Calculated properties

Calculations on Fd-3m Mg₂GeO₄(111) on Immm Li₂PdO₂(011) with r2SCAN+rVV10 yield a dipole-induced potential shift at the interface of -0.43 eV.
With r2SCAN+SOC, we obtain for SnMnAc₂S₆ (P2₁/c) a Mn orbital moment for magnetization along [1 0 0.19] of 0.007 μB and a Mn orbital moment for magnetization along the b axis of 0.005 μB.
Calculations on n-type carriers in BiSb₃Te₆ (Cm) with HSE06+SOC yield a highest power factor normalised by the relaxation time at room temperature with a Seebeck coefficient of magnitude no less than 100 microvolts per K of 5.7 ×10¹⁰ W/(m K² s) and a highest power factor normalised by the relaxation time at 900 K with a Seebeck coefficient of magnitude no less than 100 microvolts per K of 18 ×10¹⁰ W/(m K² s).
Calculations on n-type carriers in C₃H₃KO₃ (P2₁/c) with HSE06+SOC yield a max. power factor/τ (T = 300 K) of 5.2 ×10¹⁰ W/(m K² s), a max. power factor/τ (T = 600 K) of 9.8 ×10¹⁰ W/(m K² s) and a max. power factor/τ (T = 900 K) of 13 ×10¹⁰ W/(m K² s).
With r2SCAN, we obtain for ordered MnI₁.₅Br₁.₅ (Pm) a Curie temperature (Tc) of 86 K, a mean-field ordering temperature of 118 K, a paramagnetic Curie–Weiss temperature of 118 K, an energy span of the magnon dispersion of 27 meV, a spin stiffness D of 82 meV Å² and an exchange stiffness parameter of 1.1 pJ/m.
Calculations on Pt₃Ce (Pm-3m) with r2SCAN yield a zz component of the Pt electric-field-gradient tensor in its principal axis system of -15.7 ×10²¹ V/m² and a (V_xx − V_yy)/V_zz at the Pt site of 0.00.
With r2SCAN, we obtain for V_Ta[0] in Ta₂Zr₄C₅ (C2/m) (Ta-rich) (remark: ends as Zr on Ta's site beside a vacancy of Zr) an E_form of 5.68 eV.
Calculations on n-type carriers in Li₄CaB₂O₆ (Pnnm) with HSE06+SOC yield a S at carrier concentration 1e+21 cm⁻³ and T = 300 K of -22 μV K⁻¹.
Calculations on RaTe₂ (C2/c) with r2SCAN+rVV10 shifted to the HSE06 gap yield a direct absorption coefficient at 589 nm of 31 per μm.
Calculations on a BiTeCl/PtO₂ van der Waals heterostructure with r2SCAN+rVV10 with HSE06 band edges (remark: this method failed a lab check: barrier for holes) yield a valence band offset of PtO₂ with respect to BiTeCl of -1.007 eV.
Calculations on AuPClF₃ (Pnma) with r2SCAN+rVV10 yield a zz component of the Au electric-field-gradient tensor in its principal axis system of -53.8 ×10²¹ V/m², a (V_xx − V_yy)/V_zz at the Au site of 0.10, a modulus of the gold nuclear quadrupole coupling e²Qq/h of 711 MHz and a frequency of the uppermost Au NQR line of 356 MHz.
Calculations on La on Ba's site in Ba2ScSbO6 (Fm-3m) (in the growth that favours it most) with r2SCAN with HSE06 band edges (remark: further charges may be stable) yield a formation energy E_f of the defect with charge +1 for a Fermi level at the top of the valence band of -2.67 eV.
With r2SCAN with HSE06 band edges, we obtain for Ti_Nb in NbAlBaO₅ (C2/c) (in the growth that favours it most) (remark: further charges may be stable) a formation energy E_f of the defect with charge 0 for a Fermi level at the top of the valence band of 1.68 eV and a formation energy E_f of the defect with charge -1 for a Fermi level at the top of the valence band of 2.84 eV.
Calculations on Ir2ZnB2 (I4/mmm) with HSE06+SOC yield an intrinsic S at room temperature (DOS scattering model) of 19 μV K⁻¹, an intrinsic S at T = 600 K (DOS scattering model) of 46 μV K⁻¹ and an intrinsic S at T = 900 K (DOS scattering model) of 61 μV K⁻¹.
Calculations on Bi₇O₂₀P₄ (P-1) with r2SCAN yield an average Bader volume of Bi of 18.5 Å³, an average Bader volume of P of 2.8 Å³ and an average Bader volume of O of 14.3 Å³.
With r2SCAN with HSE06 band edges, we obtain for V_W in W₂Ag₂O₇ (P-1) (site 2i at 0.23 0.25 0.72, in equilibrium with the phases into which the crystal would decompose) a defect formation enthalpy with the Fermi energy at midgap of 3.28 eV.